Simulation summary

1. Hf3Zn (Pm-3m): HSE06 G_H 49.69 GPa, isotropic Young's modulus in the Voigt–Reuss–Hill (VRH) scheme 128.3 GPa, elastic stiffness constant C11 167.0 GPa, elastic stiffness constant C12 69.65 GPa, elastic stiffness constant C44 50.40 GPa, Hill-averaged Poisson ratio 0.291
2. Mg₂Ge₂As₃P (No. 5): MACE-MPA-0 (machine-learned potential) G_H 20.76 GPa, isotropic Young's modulus in the Voigt–Reuss–Hill (VRH) scheme 55.76 GPa, highest Gamma-point phonon wavenumber of the calculated cell 342.0 1/cm, energy relative to the composition-weighted average of MgGeP₂ and MgGeAs₂ in their I-42d forms 0.480 meV per atom, Hill-averaged Poisson ratio 0.343, polycrystalline longitudinal sound velocity 4.796 km s⁻¹
3. CaLaZnIn (F-43m): MACE-MPA-0 (machine-learned potential) G_H 25.08 GPa, isotropic Young's modulus in the Voigt–Reuss–Hill (VRH) scheme 62.89 GPa, elastic stiffness constant C11 66.70 GPa, elastic stiffness constant C12 30.58 GPa, elastic stiffness constant C44 31.24 GPa, Hill-averaged Poisson ratio 0.254
4. HfGaInMgO₆ (No. 146): MACE-MPA-0 (machine-learned potential) G_H 70.15 GPa, isotropic Young's modulus in the Voigt–Reuss–Hill (VRH) scheme 183.5 GPa, elastic stiffness constant C11 265.4 GPa, elastic stiffness constant C12 126.6 GPa, elastic stiffness constant C13 99.16 GPa, elastic stiffness constant C33 257.6 GPa
5. ScAgCuIn intermetallic (No. 216): PET-OMat-S (machine-learned potential) G_H 31.24 GPa, isotropic Young's modulus in the Voigt–Reuss–Hill (VRH) scheme 83.95 GPa, elastic stiffness constant C11 106.5 GPa, elastic stiffness constant C12 80.91 GPa, elastic stiffness constant C44 55.94 GPa, Hill-averaged Poisson ratio 0.344
6. Cs₂ThAu₂Te₄ (cesium thorium gold telluride) (No. 12): r2SCAN G_H 8.45 GPa, isotropic Young's modulus in the Voigt–Reuss–Hill (VRH) scheme 22.10 GPa, Hill-averaged Poisson ratio 0.307, polycrystalline longitudinal sound velocity 2.146 km s⁻¹, S-wave velocity of the polycrystalline material 1.131 km s⁻¹
7. HfZrRh₂P₂ (hafnium zirconium rhodium phosphide) (No. 160): PET-MAD-S 1.6+D3(BJ) (machine-learned potential) G_H 53.67 GPa, isotropic Young's modulus in the Voigt–Reuss–Hill (VRH) scheme 143.3 GPa, elastic stiffness constant C11 221.3 GPa, elastic stiffness constant C12 110.7 GPa, elastic stiffness constant C13 102.8 GPa, elastic stiffness constant C33 227.2 GPa
8. Ga₃CuAs₂Se₂ (No. 115): PET-OMAD-S (machine-learned potential) G_H 30.98 GPa, isotropic Young's modulus in the Voigt–Reuss–Hill (VRH) scheme 80.14 GPa, elastic stiffness constant C11 114.2 GPa, elastic stiffness constant C12 29.25 GPa, elastic stiffness constant C13 51.72 GPa, elastic stiffness constant C33 88.48 GPa